Crystal & Space group & Functional & Volume [Å³ per atom] \\
\hline
LaYGaAl & F$\bar{4}$3m & LDA & 23.7 \\
Hf2RhZn & P4/mmm & GGA-PBEsol & 17.1 \\